Simulation summary

Q: What does r²SCAN+rVV10 give for a surface Ta atom (bonded to 5 N, and to In of the adsorbate; 0.6 Å below the adsorbate-free surface's top heavy atom) beside reacted InMe3 (split into CH3In (on Ta) and 2 × CH3 (on Ta)) on bare cubic TaN(100), distorted (coverage 0.65 per nm²) (remark: the thin slab distorts; the surface is metastable, as it has a lower form; other products may be lower)?
A: The shortest bond length Ta-N is 2.18 Å, the longest bond length Ta-N is 2.32 Å and the bond length Ta-In (to the adsorbate) is 2.83 Å.